Compound; Space group; experiment; Functional; Remark; Formation energy per atom [eV/atom]
ordered Sb2Se1.5Te1.5; R-3m; -; DFT-LDA; doubtful: it includes the strain energy of another functional's geometry; -0.19
PbSnCdSe3; P21/m; -; r2SCAN meta-GGA; -; -0.53
Pb1 Se3 Te1 Zn3; Pmm2; -; PET-OMAD-S (machine-learned potential); -; -0.47
Cr1 Zr8; I4/mmm; -; r2SCAN meta-GGA; -; 0.19
Os7 W6; R-3m; -; DFT-LDA; doubtful: it includes the strain energy of another functional's geometry; 0.22
ScB3N4; Cm; -; PET-OMat-S (machine-learned potential); -; -0.99
O6 P2 Pd1 Sr1; R3; -; GGA-PBEsol; -; -1.91
B2 AlFe; -; formation enthalpy -50 kJ/mol, or -0.26 eV/atom (B2); PET-OMat-S (machine-learned potential); -; -0.33
Pb1 Pd6 Sn1 Zn4; C2/m; -; r2SCAN meta-GGA; -; -0.44
Ti2 U1; Fd-3m; -; SevenNet-0 (machine-learned potential); -; 0.16
Ag2 In5; C2/m; -; AM05; -; 0.02
La3B2C2O2; C2/m; -; r2SCAN meta-GGA; -; -1.55